{"formula": "La4 P3 Te1", "sg": "Pm3̄m", "xc": "PET-OMAD-S (machine-learned potential)", "transverse speed of sound in a polycrystal [km/s]": 1.886, "elastic Debye temperature [K]": 207.6}